Calculated properties

Ti-Tl-In-Sn compound Ti2TlInSn2 [Pm]
functional: AM05
remark: doubtful: it includes the strain energy of another functional's geometry
energy of mixing ΔE_mix (reference states: TiInSn and TiTlSn, both in space group Cmcm): 38.30 meV per atom